First-principles data

Ba3Si5 in Cmcm, #63; r²SCAN; G-modulus 26.6 GPa; E-modulus 65.7 GPa; negative ratio of transverse to axial strain 0.23; ρ 4.09 g/cm^3; incompressibility K 41.0 GPa; universal elastic anisotropy index 0.11
Mn2O4SeSr2 in Pnma, #62; r²SCAN; G-modulus 32.8 GPa; E-modulus 86.0 GPa; negative ratio of transverse to axial strain 0.31; ρ 4.64 g/cm^3; incompressibility K 75.5 GPa; universal elastic anisotropy index 0.61